DFT results

Calculations on La on Ca's site in CaMg3SiN4 in I41/a (in the growth that favours it most) with r2SCAN with HSE06 band edges (remark: further charges may be stable) yield a formation energy with Fermi level at valence band top (charge +1) of -2.49 eV, a formation energy with Fermi level at valence band top (charge -1) of 4.95 eV and a formation energy with Fermi level at valence band top (charge -2) of 9.08 eV. With r2SCAN with HSE06 band edges, we obtain for a Sc vacancy (VSc) in ScTiSbO6 in No. 163 (in the growth that favours it most) (remark: further charges may be stable) a formation energy with Fermi level at valence band top (charge +3) of 3.25 eV, a formation energy with Fermi level at valence band top (charge +2) of 3.87 eV, a formation energy with Fermi level at valence band top (charge +1) of 4.90 eV, a formation energy with Fermi level at valence band top (charge 0) of 6.74 eV and a formation energy with Fermi level at valence band top (charge -3) of 9.85 eV. With r2SCAN+rVV10 with HSE06 band edges, we obtain for a Te vacancy (VTe) in BiGaTe in No. 8 (site 2a at 0.78 0 0.21, in the growth that favours it most) a formation energy with Fermi level at valence band top (charge +2) of 1.42 eV, a formation energy with Fermi level at valence band top (charge +1) of 1.80 eV, a formation energy with Fermi level at valence band top (charge 0) of 1.57 eV, a formation energy with Fermi level at valence band top (charge -1) of 2.41 eV, a formation energy with Fermi level at valence band top (charge -2) of 3.61 eV and a formation energy with Fermi level at valence band top (charge -4) of 7.40 eV. With r2SCAN+rVV10 with HSE06 band edges, we obtain for C on As's site in Al4SbAs3 in P-43m (in the growth that favours it most) a formation energy with Fermi level at valence band top (charge 0) of 2.01 eV and a formation energy with Fermi level at valence band top (charge -1) of 2.09 eV. With r2SCAN with HSE06 band edges, we obtain for an interstitial H atom (H_i) in Sr2ZnS3 in No. 62 (in the growth that favours it most) a formation energy with Fermi level at valence band top (charge +1) of -0.04 eV and a formation energy with Fermi level at valence band top (charge -1) of 3.73 eV. Calculations on a Pd vacancy (VPd) in Sr3ZnPdO6 in No. 167 (in the growth that favours it most) with r2SCAN with HSE06 band edges (remark: further charges may be stable) yield a formation energy with Fermi level at valence band top (charge +2) of 4.34 eV, a formation energy with Fermi level at valence band top (charge +1) of 4.20 eV, a formation energy with Fermi level at valence band top (charge 0) of 5.33 eV, a formation energy with Fermi level at valence band top (charge -1) of 7.15 eV, a formation energy with Fermi level at valence band top (charge -2) of 8.17 eV and a formation energy with Fermi level at valence band top (charge -4) of 11.63 eV. Calculations on an O vacancy (VO) in trigonal Y2O2S (in the growth that favours it most) with r2SCAN with HSE06 band edges yield a formation energy with Fermi level at valence band top (charge +2) of -4.76 eV, a formation energy with Fermi level at valence band top (charge +1) of -2.72 eV, a formation energy with Fermi level at valence band top (charge 0) of 0.16 eV, a formation energy with Fermi level at valence band top (charge -1) of 4.11 eV, a formation energy with Fermi level at valence band top (charge -2) of 8.24 eV and a formation energy with Fermi level at valence band top (charge -3) of 12.77 eV. Calculations on a N substitutional on P (NP) in Na2Ge3P3 in No. 12 (site 4i at 0.44 0 0.13, in the growth that favours it most) with r2SCAN with HSE06 band edges yield a formation energy with Fermi level at valence band top (charge 0) of 1.47 eV.